Simulation summary

We ran HSE on ordered Ga0.25Al0.75As0.25Sb0.75 (P3m1) (remark: doubtful: the gap is so narrow that the bands may be inverted) and found that its hole effective mass mh* harmonically averaged over directions is 0.168 m_0.

We ran GGA-PBEsol on ZrGeO4 (Cmmm) and found that its hole effective mass mh* harmonically averaged over directions is 1.696 m_0, its Hill shear modulus is 107.3 GPa, its Hill-averaged Young's modulus is 276.5 GPa, its Poisson's ratio (Voigt–Reuss–Hill average) is 0.288 and its isotropic aggregate VP is 7.982 km s⁻¹.

When CuBi2MnO6 (C2/m) is calculated with HSE (remark: not the ground state; doubtful), the hole effective mass mh* harmonically averaged over directions is 1.166 m_0.

We ran r²SCAN on KGaGeSe4 (I-4) (remark: doubtful) and found that its hole effective mass mh* harmonically averaged over directions is 1.672 m_0.

When potassium hexafluoroplatinate(IV) (K2PtF6) (Fm-3m) is calculated with GGA-PBEsol (remark: doubtful), the hole effective mass mh* harmonically averaged over directions is 4.734 m_0.

We ran DFT-LDA on ordered ZnSe0.75Te0.25 (R3m) and found that its hole effective mass mh* harmonically averaged over directions is 0.216 m_0, its Hill shear modulus is 29.66 GPa, its Hill-averaged Young's modulus is 77.41 GPa, its c11 is 112.5 GPa and its c12 is 45.67 GPa.

We ran HSE on ordered In0.6Al0.2Ga0.2Sb (Cm) and found that its hole effective mass mh* harmonically averaged over directions is 0.096 m_0 and its excess enthalpy over a mechanical mixture of Cm In3Ga2Sb5 and Cm In3Al2Sb5 is 0.359 meV/atom.

We ran MS-B86bl on ordered Mg0.5Cd0.5SiP2 (I-4) and found that its hole effective mass mh* harmonically averaged over directions is 0.392 m_0 and its excess enthalpy over a mechanical mixture of I-42d MgSiP2 and I-42d CdSiP2 is -2.834 meV/atom.